First-principles data

1. amorphous TiO2 surface with an OH density of 4.1 nm⁻², reaction MoO2(acac)2 → MoO2(acac)* + acac* (MoO2(acac)2 = bis(acetylacetonato)dioxomolybdenum), 1.46 nm² of surface per supercell: r2SCAN+rVV10 (remark: this method missed its lab check on barriers; a higher saddle may lie on the way; an unconfirmed saddle; one patch of a glass that a learned potential made) ETS relative to the separated reactants -1.06 eV
2. gas-phase dissociative ionization e⁻ + MoCl2(OEt) → MoCl2⁺ + OEt + 2 e⁻: CCSD(T)//ωB97X-D3(BJ) (remark: not checked against measurements; a structure keeps a stray imaginary mode) thermochemical onset at 0 K 12.60 eV
3. Ni at the Σ5 (210)[001] symmetric tilt grain boundary in fcc Rh, substituting for Rh, 1.24 solute atoms per nm²: r2SCAN + Landauer transport (remark: this method missed its lab check on pure metals' clean boundaries; what a magnetic solute adds depends strongly on the functional; the functionals differ on the solute's moment; may not be converged) solute-induced increase in specific grain boundary resistance 0.039 fΩ m², area-specific resistance 0.347 fΩ m², mean probability of electron backscattering at the interface 45.0 %, Landauer conductance per unit cross-sectional area 1.296 ×10¹⁵ S/m²
4. rhombohedral Li2Si (#166), relaxed using the r2SCAN functional: LAK + Boltzmann transport with a constant mean free path (remark: the same calculation in r2SCAN missed its lab check; so anisotropic that a polycrystal's value can lie far from the mean) weak-field ordinary Hall coefficient at 295 K with the magnetic field along the a axis -3.91 ×10⁻¹⁰ m³/C, ordinary Hall resistivity per unit field ρH/B at 295 K for weak B along c (negative for electron-like conduction) -2.05 ×10⁻¹⁰ m³/C, ordinary ⟨RH⟩ (295 K, B → 0, orientation average) -3.29 ×10⁻¹⁰ m³/C
5. free-standing monolayer 1H-WS2 with one W vacancy, in-plane supercell, number of atoms = 80: HSE06+rVV10 on r2SCAN+rVV10 geometries HOMO level (vacuum level = 0) -6.18 eV, LUMO energy relative to the vacuum level -5.13 eV
6. 4H-SiC (P63mc), Co on Si's site, 4H polytype, charge -2, spin 3/2, on the hexagonal site of Si, about C3v symmetry, nucleus: C with 3 Si at 1.82 Å and 1 Co at 2.03 Å, 2.03 Å from the atom with the most spin: r2SCAN on HSE06 geometries ∫(ρ↑ − ρ↓) dV over the atom's Voronoi cell 0.064 electrons
7. unsupported (001) nanosheet comprising 2 cationic layers of m-HfO2 (P21/c), each surface carrying 2 added H2O per 26 Å²: r2SCAN on r2SCAN+rVV10 geometries (remark: not checked against measurements; sensitive to the arrangement of H) abs. face-to-face vacuum-level offset 0.00 eV
8. Mg-substituted m-phase Hf0.5Zr0.5O2 (P21/c) with a Mg cation fraction of 3.12% and a compensating O-vacancy fraction of 1.56%, epitaxially strained to the (001) plane of the polar phase at +3% biaxial strain, in its own lowest-energy orientation, single Zr16Hf15MgO63 SQS: r2SCAN+rVV10 (remark: not checked against measurements) orientationally averaged static dielectric constant, clamped cell 18.6, clamped static ε⊥ with the long axis and the twofold axis in-plane 20.4, one third of the trace of the optical dielectric tensor 4.64, minimum principal static dielectric constant (clamped, constant strain) 15.9, intermediate principal clamped static permittivity ε^S 19.5, maximum principal static dielectric constant, strain-clamped 20.5
9. H-covered Si(001)-2×1, with one As atom just under the site, reaction H* + H* → H2(g) (recombinative desorption) at the two atoms of one dimer (Si-H and Si-H), 2.36 nm² cell: transition-state theory on r2SCAN+rVV10 (remark: this method missed its lab check on barriers) common logarithm of the reaction rate constant over the barrier (s⁻¹) at T = 400 °C -2.4, common logarithm of the reaction rate constant over the barrier (s⁻¹) at T = 600 °C 1.3, common logarithm of the reaction rate constant over the barrier (s⁻¹) at T = 800 °C 3.7, common logarithm of the reaction rate constant over the barrier (s⁻¹) at T = 1000 °C 5.4
10. Sr-substituted m-phase ZrO2 (P21/c) with a Sr cation fraction of 3.12% and a compensating O-vacancy fraction of 1.56%, epitaxially strained to the (111) plane of the polar phase at +1% biaxial strain, in its own lowest-energy orientation, single Zr31SrO63 SQS: HSE06 on r2SCAN+rVV10 geometries (remark: not checked against measurements) ΔE_HOMO relative to the polar Pca2_1 film, aligned at the anions -0.11 eV, conduction band minimum relative to that of the polar Pca21 film (aligned at the anions) -0.05 eV
11. β-silicon nitride (#176), Se dopant on a N site, charge +1, on the N site with 3 Si at 1.73 to 1.74 Å, atom: N with 4 Si at 1.81 to 2.13 Å, 4.4 Å from the defect: r2SCAN ΔSCF (remark: such values missed their lab check) N 1s BE shift referenced to the same crystallographic site in the pristine host 1.36 eV, N 1s core-level binding energy shift relative to the average over N sites in the perfect crystal 1.46 eV, initial-state contribution to the N 1s core-level shift relative to the same site in the perfect crystal 1.60 eV, final-state term of the N 1s CLS (referenced to the equivalent site in the defect-free bulk) -0.24 eV
12. the reaction Ru(EtCp)(dmpd)* → Ru(CH3C(CH)CHC(CH2)CH3)(EtCp)* + H* on Ru(0001) precovered with 3.8 NH per nm², 1.59 nm² cell, dmpd: 2,4-dimethylpentadienyl: harmonic transition-state theory on RPBE//rev-vdW-DF2 (remark: may be too fast, as any rise to the separated fragments isn't counted; the reactant is unbound in this method, so this means little) base-10 logarithm of the forward reaction rate constant in s⁻¹ at 200 °C -1.0, base-10 logarithm of the forward reaction rate constant in s⁻¹ at 300 °C 1.4, base-10 logarithm of the forward reaction rate constant in s⁻¹ at 400 °C 3.0
13. α-quartz SiO2 (P3221), vacancy of Si next to interstitial H, charge +1, C1 symmetry, atom: the defect's O, with 1 O as neighbours: r2SCAN (remark: further local modes may be missing; may depend on the cell's size and k-points) highest single-atom vibrational wavenumber with all other atoms frozen 1157 cm-1, Einstein wavenumber along the intermediate principal axis (all other atoms fixed) 135 cm-1, single-atom vibrational frequency in the softest direction with all other atoms frozen 91 cm-1
14. bare Mo(110) slab, O atom (bonded to H and S) of intact adsorbed MeSO3H, surface coverage 0.89 nm⁻²: PBEsol ΔSCF on r2SCAN+rVV10 geometries (remark: its lab check passed, but had no case like this; at best metastable, as a reacted form is lower) EB(O 1s) (EF = 0, calibrated to one experimental line) 533.76 eV
15. β-Ga2O3 (C2/m), C on O's site next to C on O's site, charge -1, at a 3-fold site of O, Ci but nearly C2h symmetry, atom: one of the defect's two C, with 1 C and 3 Ga as neighbours: r2SCAN highest single-atom vibrational wavenumber with all other atoms frozen 858 cm-1, Einstein wavenumber along the intermediate principal axis (all other atoms fixed) 729 cm-1, single-atom vibrational frequency in the softest direction with all other atoms frozen 619 cm-1
16. gaseous Zr(SH)4, name: tetrakis(sulfanyl)zirconium: ωB97X-D3(BJ) Hirshfeld charge q(Zr) 0.50 e, Hirshfeld charge per sulfanyl ligand -0.12 e
17. polar orthorhombic (Pca21) ZrO2 with Ba on 3.12% of the cation sites and compensating vacancies on 1.56% of the O sites, epitaxially strained to the (111) plane of the polar phase at 0% biaxial strain, in its own lowest-energy orientation, single Zr31BaO63 SQS: PBEsol (remark: not checked against measurements) energy relative to the polar o-phase (Pca2_1) film 0.0 meV per formula unit
18. Cu(111) (clean surface), reaction HfCp(OMe)3 → Hf(OMe)3* + C5H5* (HfCp(OMe)3 = (cyclopentadienyl)trimethoxohafnium), 0.88 nm² of surface per supercell: rev-vdW-DF2//r2SCAN+rVV10 (remark: not checked against measurements) reaction energy to the adsorbed products, relative to the separated reactants -1.14 eV
19. gaseous ZrClBr3, name: tribromochlorozirconium: B2GP-PLYP-D3(BJ)//ωB97X-D3(BJ) vertical ionisation energy (VIE) 10.73 eV
20. W substituting for Al at the Σ3 (112)[1-10] symmetric tilt grain boundary in RhAl with the CsCl structure, one solute per 0.87 nm² of GB, occupying the most loosely packed Al site: r2SCAN (remark: not checked against measurements) E_seg relative to a substitutional site in bulk RhAl (negative if bound) -0.91 eV
21. TiTaN2 (I41/amd), Cu migration by the vacancy mechanism, an ordered alloy, on N's site, paired with a vacancy of N: r2SCAN (remark: not checked against measurements; activation energies built on it missed their lab check) diffusion barrier along [010] 2.62 eV, upper-bound activation energy for migration in three dimensions 2.83 eV, E_saddle,max (solute hops) − E_min (solute–vacancy pair) 2.01 eV
22. cubic GaAs (gallium(III) arsenide) (#216), Cu on Ga's site at the Ga core of the 30° Shockley partial, Burgers vector 1/6⟨112⟩, line along ⟨110⟩, glide plane (111), core structure: glide set, with its core atoms paired along the line, one defect per 16.0 Å of line: HSE06 on r2SCAN geometries (remark: the same calculation in r2SCAN missed its lab check in Si) binding energy to the dislocation (positive = attractive) for a mid-gap Fermi level, charge state 0 at the core and -2 in the bulk 0.90 eV, dislocation binding energy of the defect with charge 0, positive if attractive 1.66 eV, dislocation binding energy of the defect with charge -2, positive if attractive -0.03 eV
23. amorphous Ta2O5 surface with an OH density of 4.7 nm⁻², bis(ethylcyclopentadienyl)ruthenium adsorbed on a full inhibitor layer of acetic acid (bound by AcOH + OH* → C2H3O2* + H2O; 3.9 per nm²), 1.27 nm² of surface per supercell: transition-state theory on HSE06-D3(BJ)//r2SCAN+rVV10 (remark: not checked against measurements; one patch of a glass that a learned potential made; the slab has a lower form; with estimated vibrations) activation energy for molecular desorption from the Arrhenius equation at 250 °C 0.80 eV, 150 °C rate constant for desorption as the intact molecule, as log10(k/s⁻¹) 8.7, 250 °C rate constant for desorption as the intact molecule, as log10(k/s⁻¹) 10.6, 350 °C rate constant for desorption as the intact molecule, as log10(k/s⁻¹) 11.8
24. the gas-phase dissociative ionization e⁻ + GaF2(OH) → GaF2⁺ + OH + 2 e⁻: CCSD(T)//ωB97X-D3(BJ) (remark: not checked against measurements) thermochemical onset at 0 K 13.59 eV
25. oxygen vacancy with incorporated nitrogen near the interface of amorphous SiO2 on amorphous InGaZnO4, model 2, in the amorphous SiO2, 1.7 Å away from interface 1: r2SCAN (remark: one site in one model; one charge is only metastable; the same calculation in HSE06 missed its lab check) (0/-1) charge transition level above the a-InGaZnO4 VBM 1.65 eV
26. cleavage of the Si–H bond in Si(OH)3-H by aqueous HF, extra explicit waters: 3, etchant: 1 M, mechanism: associative: PBE0-D3(BJ)/SMD//B3LYP-D4 (remark: this method missed its lab check) ΔG‡ at 25 °C (maximum rise in G from the reactants or any prior minimum) 65.7 kJ mol⁻¹, log10 of the reaction rate per bond in 1/s from the Eyring equation at 25 °C with 1 M etchant 1.3
27. electron-impact ion-pair formation from gas-phase HNCO giving HNC⁺ and O⁻, parent molecule: isocyanic acid: CCSD(T)//ωB97X-D3(BJ) (remark: not checked against measurements) thermochemical onset at 0 K 16.28 eV
28. 4-layer stack of InSe in AbbA BaaB AccA CaaC stacking, stacking order: bottom → top, anions: uppercase: LDA (remark: not checked against measurements; the LDA lacks long-range dispersion) per-interface interlayer cohesive energy 9.94 meV/Å²
29. Ir(CH2CHCH2)3 adsorbed on the Ir (211) facet: RPBE//rev-vdW-DF2 (remark: the same calculation in rev-vdW-DF2 missed its lab check on binding energies) harmonic Gibbs free energy of adsorption at 10 Pa and 200 °C -1.43 eV, harmonic Gibbs free energy of adsorption at 10 Pa and 300 °C -1.12 eV, harmonic Gibbs free energy of adsorption at 10 Pa and 400 °C -0.81 eV
30. GaN (P63mc), interstitial Li at the threading mixed (a+c) dislocation, Burgers vector 1/3⟨11-23⟩, line along [0001], glide plane (1-100), lowest core structure found, one defect per 10.4 Å of line: r2SCAN (remark: this method missed its lab check in Si; may not be converged with the cell's size) dislocation binding energy of the defect with charge +1, positive if attractive 1.60 eV
31. aqueous half-reaction [Cu(H3SiO4)(H2O)5]⁺ + e⁻ ⇌ [Cu(H3SiO4)(H2O)] + 4 H2O, ligand, in any protonation state: silicate: r2SCAN-D4/SMD//B3LYP-D4 with 12 explicit outer waters (remark: the method's mean absolute error on like measurements is 0.30 V) standard redox potential (vs. SHE) -0.07 V
32. one Au atom on free-standing monolayer 1H-WS2 with two S vacancies, one in each face and as close as they can be, where it lands: r2SCAN+rVV10 (remark: this method missed its lab check) magnitude of z relative to the sheet midplane 2.13 Å